Formula	Space group	System	Method	G0W0 quasiparticle band gap including spin-orbit coupling (r2SCAN starting point) [eV]	Splitting between majority- and minority-spin CBMs in r²SCAN-based G0W0 with spin-orbit interaction [eV]	Position of the lowest empty d state relative to the CBM from r²SCAN-based G₀W₀ with spin-orbit coupling [eV]
CrNbO4	Cmmm	start: r²SCAN	spin-polarised G₀W₀@r2SCAN (with PBE+U's spin-orbit coupling added)	1.47	0.00	0.00
tetragonal Cr1 O4 Sb1	I4₁md, tetragonal	start: r²SCAN	spin-polarised G₀W₀@r2SCAN (with PBE+U's spin-orbit coupling added)	2.23	0.00	1.33
tetragonal Fe1 O4 P1	I4̄, tetragonal	start: r²SCAN	spin-polarised G₀W₀@r2SCAN (with PBEsol+U's spin-orbit coupling added)	5.07	0.00	0.00
CaMn2N2	Immm	start: r²SCAN	spin-polarised G₀W₀@r2SCAN (with PBE+U's spin-orbit coupling added)	0.62	0.00	0.00
LiFe(PO4)F	P-1	start: r²SCAN	spin-polarised G₀W₀@r2SCAN (with PBEsol+U's spin-orbit coupling added)	4.14	0.00	0.00
rhombohedral C2 Ca1 Mn1 O6	R3̄, rhombohedral	start: r²SCAN	spin-polarised G₀W₀@r2SCAN (with PBEsol+U's spin-orbit coupling added)	6.75	0.00	0.00
rhombohedral Cu2 O3	R3̄c, rhombohedral	start: r²SCAN	spin-polarised G₀W₀@r2SCAN (with PBEsol+U's spin-orbit coupling added)	1.02	0.00	0.00